Formula & System & Functional & Remark & d_min(Ru_ads-Ta_surf) [angstrom] \\
\hline
Ru(EtCp)2 adsorbed on bare θ-TaN(0001), ending in Ta & coverage 1.12 per nm², intact & rev-vdW-DF2 & partly dissociated, with a bond stretched by over 18%; the surface is metastable, as it has a lower form; at best metastable, as a reacted form is lower in r2SCAN+rVV10 & 2.67 \\